Simulation summary

Sc2SeY in Cmcm by r2SCAN -> states at the Fermi level per eV per atom of its element (Y 4d) 0.56, states at the Fermi level per eV per atom of its element (Sc 3d) 0.84, states at the Fermi level per eV per atom of its element (Se 4p) 0.042
Rb2Ba6Sb5HO in I4/mcm by r2SCAN+rVV10 -> electron effective mass 1.60 electron masses
CrSe4U in P2/m by r2SCAN+rVV10 -> mean Bader charge (Cr) 1.24 e, mean Bader charge (U) 1.96 e, mean Bader charge (Se) -0.80 e
BaCa2SrZn in P4/mmm by r2SCAN -> wavelength (dip in reflectance) 550 nm, reflectance (dip in reflectance) 51 %